Computed values

SrPd2Ga intermetallic in P63/mmc / SevenNet-l3i5 (machine-learned potential) / C44 16.29 GPa / isotropic Poisson ratio (VRH) 0.349 / v_L (polycrystal) 3.573 km s⁻¹ / transverse sound velocity v_t of the polycrystalline aggregate 1.720 km s⁻¹ / Debye temperature from elastic constants 204.6 K
Mg4LaIr2 intermetallic in P42/mnm / PET-OMat-S (machine-learned potential) / C44 39.01 GPa / isotropic Poisson ratio (VRH) 0.328 / v_L (polycrystal) 3.973 km s⁻¹ / transverse sound velocity v_t of the polycrystalline aggregate 2.012 km s⁻¹ / Debye temperature from elastic constants 244.6 K
manganese silicide Mn5Si in P4/mmm / MACE-MPA-0 (machine-learned potential) / C44 136.2 GPa / isotropic Poisson ratio (VRH) 0.288 / v_L (polycrystal) 6.029 km s⁻¹ / transverse sound velocity v_t of the polycrystalline aggregate 3.291 km s⁻¹ / Debye temperature from elastic constants 493.8 K
Y2AgSn intermetallic in P4/mmm / PET-MAD-S 1.6 (machine-learned potential) / C44 38.65 GPa / isotropic Poisson ratio (VRH) 0.321
InSnSb in P63mc / PET-MAD-S 1.6 (machine-learned potential) / C44 25.86 GPa / isotropic Poisson ratio (VRH) 0.261 / v_L (polycrystal) 2.837 km s⁻¹ / transverse sound velocity v_t of the polycrystalline aggregate 1.613 km s⁻¹ / Debye temperature from elastic constants 171.0 K
CdNa2Se4Si in I-42m / PET-MAD-S 1.6 (machine-learned potential) / C44 11.50 GPa / isotropic Poisson ratio (VRH) 0.293 / v_L (polycrystal) 3.352 km s⁻¹ / transverse sound velocity v_t of the polycrystalline aggregate 1.813 km s⁻¹ / Debye temperature from elastic constants 209.5 K
Pt4PdCu4 in I4/mmm / PET-OMAD-S (machine-learned potential) / C44 87.66 GPa / isotropic Poisson ratio (VRH) 0.365 / v_L (polycrystal) 4.322 km s⁻¹ / transverse sound velocity v_t of the polycrystalline aggregate 1.994 km s⁻¹ / Debye temperature from elastic constants 281.1 K
magnesium scandium copper germanide Mg3Sc3CuGe2 in P-62m / PET-OMAD-S (machine-learned potential) / C44 69.05 GPa / isotropic Poisson ratio (VRH) 0.213 / v_L (polycrystal) 5.871 km s⁻¹ / transverse sound velocity v_t of the polycrystalline aggregate 3.547 km s⁻¹ / Debye temperature from elastic constants 440.8 K
CdBe2HgTe4 in I-4 / SevenNet-l3i5 (machine-learned potential) / C44 24.44 GPa / maximum zone-centre phonon frequency ω_max of the modelled cell 381.1 cm-1 / isotropic Poisson ratio (VRH) 0.318 / v_L (polycrystal) 3.341 km s⁻¹ / transverse sound velocity v_t of the polycrystalline aggregate 1.726 km s⁻¹ / Debye temperature from elastic constants 186.8 K
iron aluminum germanide FeAlGe in P4/nmm / PET-OMat-S (machine-learned potential) / C44 61.11 GPa / isotropic Poisson ratio (VRH) 0.262 / v_L (polycrystal) 6.125 km s⁻¹ / transverse sound velocity v_t of the polycrystalline aggregate 3.477 km s⁻¹ / Debye temperature from elastic constants 473.1 K
Ag2Cu3 in P4/mmm / PET-OMAD-S (machine-learned potential) / C44 70.44 GPa / isotropic Poisson ratio (VRH) 0.372 / v_L (polycrystal) 4.280 km s⁻¹ / transverse sound velocity v_t of the polycrystalline aggregate 1.931 km s⁻¹ / Debye temperature from elastic constants 272.4 K
barium iridium gallium oxide BaIrGaO6 in P312 / MACE-MPA-0 (machine-learned potential) / C44 26.89 GPa / isotropic Poisson ratio (VRH) 0.340 / v_L (polycrystal) 4.330 km s⁻¹ / transverse sound velocity v_t of the polycrystalline aggregate 2.133 km s⁻¹ / Debye temperature from elastic constants 285.6 K